| Formula | Functional | Remark | d(C–N) at the transition state for the bond being cleaved [angstrom] | Imaginary frequency of the transition state (magnitude, rigid slab) [1/cm] | Transition-state net Bader charge of the adsorbate [e] | Zero-point energy correction to the forward activation energy [eV] |
|---|---|---|---|---|---|---|
| the reaction CH2N* → CH2* + N* on Al-terminated Ni2Al3(10-11) | rev-vdW-DF2 | a structure isn't fully relaxed | 2.39 | 248 | -2.91 | -0.11 |